r2SCAN predicts that MgBe2N2 in P-3m1 has a r2SCAN full-QHA average linear CTE at 300 K of 8.3 ppm/°C, a percentage of the positive CTE contribution offset by negative-Grüneisen modes at 300 K (r2SCAN) of 0.00 %, a r²SCAN coefficient of thermal expansion along the direction of lowest expansion at 300 K of 7.9 ppm/°C and a largest principal thermal expansion coefficient at 300 K calculated with r2SCAN of 8.4 ppm/°C. r2SCAN predicts that CuV2O6 in P21/c has a r2SCAN full-QHA average linear CTE at 300 K of 6.8 ppm/°C and a percentage of the positive CTE contribution offset by negative-Grüneisen modes at 300 K (r2SCAN) of 38 %.